Computed values

[HSE06 hybrid DFT] Ag₃Cu₃Pt₂La₄ [Fmm2] (remark: doubtful: it relaxed to a cell whose proportions differ from the given one's by over 8%): theoretical Eg = 0.00 eV